Simulation summary

Within DFT-PBE, the (001) surface of Ag (Fm-3m) (12.4 Å film) is found to have a surface energy of 0.82 J/m². As measured, Ag (Fm-3m) has a mean surface energy of 1.14 J/m² (crystal-vapor).
a WMnCo2P2(100) slab (Pmn21) (film thickness 7.1 Å) was studied in DFT-r2SCAN (remark: doubtful: it includes the strain energy of another functional's geometry), where its surface energy equals 2.44 J/m².
Within MACE-MPA-0 (machine-learned potential), a Ni(111) slab (film thickness 8.1 Å) is found to have a surface energy of 2.63 J/m². Measurements on Ni (Fm-3m) find a mean surface energy of 2.28 J/m².
Within DFT-PBEsol, a Ru2PAs(010) slab (Pmc21) (film thickness 19.5 Å) (remark: doubtful: it includes the strain energy of another functional's geometry) is found to have a surface energy of 2.28 J/m².
a MgSiO3(100) slab (C2/m) (film thickness 5.2 Å) was studied in rigid-ion Morse (force field), where its surface energy equals 1.17 J/m².
Within revTPSS, a Mg2SnO4(100) slab (Pbam) (film thickness 7.8 Å) (remark: doubtful: it includes the strain energy of another functional's geometry) is found to have a surface energy of 1.64 J/m².
a TiFe(110) slab (Pm-3m) (film thickness 8.2 Å) was studied in DFT-r2SCAN (remark: doubtful), where its surface energy equals 2.99 J/m².
a Ga5AsSb4(010) slab (Cm) (film thickness 8.5 Å) was studied in r2SCAN+rVV10 (remark: doubtful: it includes the strain energy of another functional's geometry), where its surface energy equals 0.68 J/m².
Within DFT-PBE, the (110) surface of Cs2YAgF6 (Fm-3m) (6.6 Å film) is found to have a surface energy of 0.22 J/m².
a BiSi2NbO8(100) slab (I-4m2) (film thickness 3.4 Å) was studied in DFT-r2SCAN, where its surface energy equals 0.80 J/m².
Within DFT-r2SCAN, a Sc3In2GaN6(100) slab (C2/m) (film thickness 4.8 Å) is found to have a surface energy of 2.23 J/m².
a LiMnAs(100) slab (P4/nmm) (film thickness 9.6 Å) was studied in DFT (LDA) (remark: not the ground state; doubtful: it includes the strain energy of another functional's geometry), where its surface energy equals 1.07 J/m².
Within SevenNet-0 (machine-learned potential), a MgSiN2(11-20) slab (R3m) (film thickness 9.3 Å) is found to have a surface energy of 0.92 J/m².
Within DFT (LDA), a TiAl(001) slab (C2/m) (film thickness 13.0 Å) (remark: doubtful: it includes the strain energy of another functional's geometry) is found to have a surface energy of 2.48 J/m².
an AgCuSn(001) slab (I4/mmm) (film thickness 6.4 Å) was studied in SevenNet-0 (machine-learned potential), where its surface energy equals 0.31 J/m².
a PdNiSi2(010) slab (Pmc21) (film thickness 5.8 Å) was studied in PET-OMat-S (machine-learned potential), where its surface energy equals 1.54 J/m².
Within DFT-PBE, an AlPO4(100) slab (I-4) (film thickness 7.6 Å) (remark: doubtful: it includes the strain energy of another functional's geometry) is found to have a surface energy of 1.14 J/m².
a phenacite-type Ge3N4(0001) slab (film thickness 7.7 Å) was studied in DFT-PBEsol, where its surface energy equals 2.17 J/m².
a ZrHfO4(100) slab (I-4m2) (film thickness 8.1 Å) was studied in DFT-PBEsol (remark: doubtful: it includes the strain energy of another functional's geometry), where its surface energy equals 1.02 J/m².
Within DFT-PBEsol, a RuPt(11-20) slab (P-6m2) (film thickness 9.6 Å) is found to have a surface energy of 2.79 J/m².
Within DFT-PBE, an In2PSb(11-20) slab (R-3m) (film thickness 8.0 Å) is found to have a surface energy of 0.45 J/m².
Within PET-OMAD-S (machine-learned potential), a C49 ZrSi2(001) slab (film thickness 5.5 Å) is found to have a surface energy of 1.80 J/m².
Within DFT-PBE, a LiSbSe2(010) slab (P21/m) (film thickness 14.4 Å) (remark: doubtful) is found to have a surface energy of 0.08 J/m².
The (100) surface of CaRuO3 (Pnma) (5.5 Å film) was studied in MACE-MPA-0 (machine-learned potential), where its surface energy equals 1.13 J/m².